gas-phase abstraction Ir(MeCp)(chd) + Cl → Ir(cyclo[CH2CHCHCHCHCH])(MeCp) + HCl, chd: 1,3-cyclohexadiene; ωB97X-D3(BJ); C–H interatomic distance for the bond that reacts in the first reactant 1.11 Å; MBO(C–H) for the reacting bond in the first reactant 0.93; Hirshfeld charge of Ir in the first reactant 0.15 e; reaction-centre C charge in the first reactant by Hirshfeld partitioning -0.08 e